| Compound | Symmetry | Case | Functional | Remark | Result |
|---|---|---|---|---|---|
| cation-deficient wurtzite Zn₀.₆₇Mg₀.₃₃O with 4.17% of cation sites vacant to compensate Ce on 4.17% of cation sites | - | zero stress, one Zn₂₈Mg₁₆Ce₂O₄₈ special quasirandom structure (SQS) | r2SCAN+rVV10 | - | (Z*_11 + Z*_22)/2 of Zn, mean, with axis 3 along c 2.02 e; mean c-axis Born effective charge of Zn 2.05 e; (Z*_11 + Z*_22)/2 of Mg, mean, with axis 3 along c 1.89 e; mean c-axis Born effective charge of Mg 2.04 e; (Z*_11 + Z*_22)/2 of Ce, mean, with axis 3 along c 4.69 e; mean c-axis Born effective charge of Ce 4.78 e |
| titanium disilicide | #70 | Oᵢ diffusion, a shortest and c longest, fastest direction ∥ [100], H₂O and H₂ partial pressures of 1 bar each, dilute-solution approximation, neglecting compound formation | PBEsol + harmonic transition-state theory on rescaled r2SCAN geometries and vibrations | not checked against measurements; reaching this path from the most stable site may cost more | log₁₀ of the permeability Φ (atoms m⁻¹ s⁻¹) at 100 °C -6.0; log₁₀ of the permeability Φ (atoms m⁻¹ s⁻¹) at 400 °C 5.8; log₁₀ of the permeability Φ (atoms m⁻¹ s⁻¹) at 800 °C 11.4 |
| SiH3N(CH3)2/Ti(0001) (clean surface) | - | coverage 0.84 per nm², reacted: split into SiC2H6N (on Ti) and 3 × H (on Ti), 3 Si-H bonds opened | rev-vdW-DF2 | the same calculation in r2SCAN+rVV10 missed its lab check; the program warned about an electronic state | reactive chemisorption energy, gas-phase reference (negative = exothermic) -4.79 eV |
| InP | F-43m | in tension along [111], other stresses relaxed | r²SCAN | - | relative change in volume ΔV/V_0 under 15% tensile strain 10.4 %; relative change in volume ΔV/V_0 under 16.4% tensile strain 11.8 %; relative change in volume ΔV/V_0 under 17.5% tensile strain 12.9 %; relative change in volume ΔV/V_0 under 18.8% tensile strain 14.3 %; relative change in volume ΔV/V_0 under 20% tensile strain 15.7 % |
| bixbyite indium oxide | - | gold incorporated on the indium sublattice (Au_In), most stable geometry for each charge state | HSE | its two charges lie on unlike sites or axes; not checked against measurements | thermodynamic transition level ε(+2/0) relative to the valence band maximum at a hydrostatic volumetric strain of -1.5% 1.385 eV; thermodynamic transition level ε(+2/0) relative to the valence band maximum at a hydrostatic volumetric strain of +1.5% 1.310 eV; charge transition level ε(+2/0) relative to the VBM at -2% biaxial strain in the (001) plane, most favorable defect orientation 1.337 eV; charge transition level ε(+2/0) relative to the VBM at +2% biaxial strain in the (001) plane, most favorable defect orientation 1.225 eV; ε(+2/0) − E_VBM for the lowest-energy orientation under [110] uniaxial stress at -1% strain 1.321 eV; ε(+2/0) − E_VBM for the lowest-energy orientation under [110] uniaxial stress at +1% strain 1.314 eV |
| BaPb | #63 | unit cell chosen so that c < a < b | r2SCAN + Boltzmann transport with electron-phonon scattering | this method missed its lab check | electrical resistivity due to phonon scattering at 295 K, current along a 43.9 μΩ-cm; phonon-limited electrical resistivity along b at 295 K 199 μΩ-cm; c-axis phonon-limited resistivity at 295 K 30.0 μΩ-cm; electron-phonon resistivity ρ_e-ph at 295 K (inverse of the orientationally averaged conductivity) 49.1 μΩ-cm; carrier mean free path of the electrons at 295 K, as the ρλ product over the electron-phonon resistivity 11.4 nm |
| freestanding ZrO₂ membrane with (001) faces and 6 cation layers, derived from the polar oIII polymorph (Pca2_1) | - | spontaneous polarization along c, positive termination takes up 1 OH⁻ and negative termination 1 H⁺, both per 27 Å² | r2SCAN+rVV10 | not checked against measurements | layer-averaged cation Bader charge (cation layer 1, numbered from the positive face of the polarisation) 2.64 e; layer-averaged cation Bader charge (cation layer 2, numbered from the positive face of the polarisation) 2.68 e; layer-averaged cation Bader charge (cation layer 3, numbered from the positive face of the polarisation) 2.68 e; layer-averaged cation Bader charge (cation layer 4, numbered from the positive face of the polarisation) 2.68 e; layer-averaged cation Bader charge (cation layer 5, numbered from the positive face of the polarisation) 2.68 e; layer-averaged cation Bader charge (cation layer 6, numbered from the positive face of the polarisation) 2.63 e |
| pristine Cu(111) | - | ordered monolayer of the phosphonic acid C8H19O3P (R-PO(OH)2 → RPO3* + H2, R = octyl), coverage 5.21 molecules nm⁻², 2 per surface cell | rev-vdW-DF2 | not checked against measurements | work function of the unfunctionalized surface 5.07 eV |
| intermediate species in the vapor-phase ligand exchange of TiI₄ with Al(C₂H₅)₃ producing Ti(C₂H₅)I₃ and Al(C₂H₅)₂I | - | on the singlet surface, new bonds made with the old ones still present | ωB97X-D3(BJ) | - | Al–I separation for the bond created by the reaction 2.56 Å; aluminum-iodine bond order from Mayer analysis for the bond that the reaction forms 0.70 |
| amorphous 1:3:2 indium-gallium-zinc oxide | - | O atom (bonded to 2 Ga and 2 Zn; 3.46 Å from the defect) at an O vacancy holding two H (charge +2; as one H on metal and a hydroxyl; the missing O was bonded to 2 In and 1 Ga; nearest metals Ga at 1.9 Å, In at 2.1 Å, In at 2.2 Å, Ga at 3.2 Å and Ga at 3.2 Å) | r²SCAN | such values missed their lab check; a learned potential made the glass | C_Q (e²qQ/h) of ¹⁷O -1.91 MHz; EFG asymmetry parameter η 0.52 |
| amorphous HfO2 with 6.7 OH per nm² | - | reaction O-H* + HfCp(NMe2)3 → O-Hf(C5H5)(NMe2)2* + HNMe2 (HfCp(NMe2)3 = (cyclopentadienyl)tris(dimethylamido)hafnium) at a full inhibitor layer of butylamine (bound by BuNH2 + OH* → C4H10N* + H2O; 4.2 per nm²), less one molecule per cell,, 1.19 nm² cell, gas at 10 Pa | transition-state theory on HSE06-D3(BJ)//r2SCAN+rVV10 | not checked against measurements; a surface atom is drawn up, over an unknown barrier; from a constrained structure, not a true saddle; one patch of a glass that a learned potential made; the top may be a constrained point on the way into the layer; with estimated vibrations | log10 k_fwd (k_fwd in s⁻¹, adsorbed reactant) at 250 °C -5.8 |
| gaseous Ru(PhEt)(chd) | - | name: (1,3-cyclohexadiene)(ethylbenzene)ruthenium | ωB97M-V without VV10//ωB97X-D3(BJ) | not checked against measurements | α_iso (static, electronic) 27.7 Å³ |
| amorphous 3:1:2 indium-gallium-zinc oxide | - | O atom (bonded to 3 In and 1 Zn at 2.02 to 2.26 Å) (the 3rd highest in coupling of 3 such), defect-free, melt-quenched sample 4 | HSE06 on r2SCAN geometries | such values missed their lab check; a learned potential made the glass | C_Q (e²qQ/h) of ¹⁷O -2.28 MHz |
| methylated amorphous SiO2 (a model of SiOCH), with 2.8 Si-CH3 and 1.4 OH per nm² | - | reaction FC6H4NH2 → C6H5FN* + H* (by N-H scission, opening one of the surface's Si-O bonds), 1.45 nm² cell | HSE06-D3(BJ)//r2SCAN+rVV10 | r2SCAN+rVV10 missed its lab check on barriers; one patch of a glass that a learned potential made; the slab may have a lower form | activation barrier relative to the adsorbed state 1.45 eV; apparent activation energy relative to the separated reactants 0.40 eV |
| W(110) bearing 0.9 terrace Br per nm² | - | etch step *W + *Br → WBr(g) (the W is an adatom, and takes Br from the terrace), 1.13 nm² surface cell | r2SCAN+rVV10 | not checked against measurements | reaction energy excluding product desorption 0.36 eV; ΔE_rxn with the product adsorbed in its lowest-energy form found 0.19 eV |
| Si(100)-(2×1) slab fully Cl-capped at the dimers, one Cl per dimer atom | - | etch step (*Ge)2(*SiCl)SiCl + Cl2(g) → (*Ge)2SiCl2 + *SiCl2 (Cl2 breaking the Si-Si dimer bond; Ge in place of two of the site's Si neighbours), 1.18 nm² surface cell | r2SCAN+rVV10 | not checked against measurements | reactant adsorption energy before reaction (negative means binding) -0.18 eV; ΔE from the separated reactants to the product -1.65 eV |
| H-covered Ge(001)-2×1 | - | reaction Si2H6(g) + H* → SiH3* + SiH4(g) (exchange with a surface group; the two bonds swap partners) at a surface Ge atom, 2.56 nm² surface cell | ωB97M-V//r2SCAN+rVV10 | not checked against measurements | reactant adsorption energy (negative if bound) -0.51 eV; ΔE_rxn from the separated reactants to the separated products -0.47 eV; reaction energy excluding product desorption (separated reactants to adsorbed products) -0.72 eV; E_des of the gaseous product 0.25 eV |
| polar Pca2₁ phase of HfO₂ with 3.12 cat.% Mg and compensating vacancies on 1.56% of O sites | - | (001) thin film under -2% biaxial strain, one quasirandom Hf₃₁MgO₆₃ supercell | r2SCAN+rVV10 | not checked against measurements | calculated electronic band gap (counting any defect levels) 4.21 eV |
| wurtzite AlN alloyed with Sc at 41.7% of the cation sites | - | (0001) thin film under -3% biaxial strain, one quasirandom Al₂₈Sc₂₀N₄₈ supercell | r2SCAN+rVV10 | - | ECN of Al 4.0; average length of bonds to Al 1.894 Å; ECN of Sc 4.0; average length of bonds to Sc 2.054 Å; ECN of N 3.8; average length of bonds to N 1.943 Å |
| underdense amorphous InGaZnO₄ of density 5.53 g/cm³ | - | O atom (bonded to 2 In and 1 Zn; to 3 In and 1 Zn without the defect; 3.00 Å from the defect) at an O vacancy (charge +2; the missing O was bonded to 2 In and 1 Zn; nearest metals Zn at 2.8 Å, In at 2.9 Å, Zn at 3.2 Å, In at 3.3 Å and Ga at 3.6 Å) | r²SCAN | not checked against measurements; a learned potential made the glass; without the cell's charged background, about 0.2 eV higher per unit of positive charge; with the core hole its sign may differ | initial-state chemical shift of the O 1s binding energy from its mean in the defect-free film -0.21 eV; O 1s binding energy shift without final-state effects, relative to the same atom in the absence of the defect 0.15 eV |
| Mo(110) with one threefold-site O atom per two top-layer Mo atoms (2×1 periodicity) | - | O atom (bonded to C, and to 2 Mo of the surface) of intact adsorbed acetone, 0.89 nm⁻² coverage | PBEsol ΔSCF on r2SCAN+rVV10 geometries | - | O 1s XPS peak position on a Fermi-referenced binding-energy scale calibrated with one measured line 532.73 eV |
| reaction CH3* → CH2* + H* on tetragonal WSi2(112) | - | - | non-spin-polarized r2SCAN+rVV10//rev-vdW-DF2 in VASP | the same calculation in rev-vdW-DF2 missed its lab check; these minima needn't be the lowest | forward activation energy from the local minimum immediately preceding the transition state 1.519 eV; barrier of the reverse reaction from the nearest minimum on the product side of the transition state 0.156 eV |
| amorphous In-Ga-Zn oxide (In:Ga:Zn = 1:1:4) | - | O atom (bonded to 1 In, 1 Ga and 2 Zn; 3.65 Å from the defect) at an O vacancy (charge +2; the missing O was bonded to 1 In and 3 Zn; nearest metals Zn at 2.4 Å, Zn at 2.4 Å, Zn at 2.4 Å, In at 2.6 Å and Zn at 3.1 Å) | HSE06 on r2SCAN geometries | such values missed their lab check; a learned potential made the glass; includes a lasting rearrangement of the glass | C_Q (e²qQ/h) of ¹⁷O -1.24 MHz |
| interstitial O at the coincidence interface of Al3Sc(111) with two sheets of graphene | - | area per solute 0.87 nm², commensurate at 3:16 surface cells, twist angle of 30°, in-plane strains of 1.8% and 1.8% in the graphene | r2SCAN+rVV10 | not checked against measurements; an idealized interface, with no sites tried inside the graphene | minimum segregation energy over all sites, referenced to an interstitial site in bulk Al₃Sc (negative = attractive) -1.64 eV |